DFT results

compound, space group, method, result
BaSiS3, C2/m, PET-OMat-S (machine-learned potential), Voigt–Reuss–Hill shear modulus 11.93 GPa; VRH Young's modulus 31.33 GPa; VRH Poisson's ratio 0.313; longitudinal wave velocity of the polycrystalline aggregate 3.641 km/s; transverse wave speed c_T in a polycrystalline solid 1.900 km/s; Debye characteristic temperature from elastic data 212.8 K
HgPt₅Pd₂, #139, MACE-MPA-0 (machine-learned potential), Voigt–Reuss–Hill shear modulus 49.11 GPa; VRH Young's modulus 135.5 GPa; C11 228.4 GPa; C12 167.6 GPa; C13 169.3 GPa; C33 226.3 GPa
C₆H₆Ga₂F₂O₄, #2, rVV10, Voigt–Reuss–Hill shear modulus 10.09 GPa; VRH Young's modulus 26.43 GPa; VRH Poisson's ratio 0.309
TaRuFeIn, #216, MACE-MPA-0 (machine-learned potential), Voigt–Reuss–Hill shear modulus 96.73 GPa; VRH Young's modulus 252.0 GPa; C11 319.8 GPa; C12 159.1 GPa; C44 109.5 GPa; VRH Poisson's ratio 0.302